Computed values

According to dielectric-dependent PBE0, amorphous Ga2Sn2O7 on monolayer WSe2 (remark: a learned potential made the glass; this method failed its lab check) has a calculated insulator band gap of 3.378 eV.

At the r2SCAN level, crystalline Hf3Nb on amorphous ZrO2, with 7 O/nm² at the interface (remark: a learned potential made the glass; this method failed its lab check) shows an effective work function (EWF) of 3.501 eV.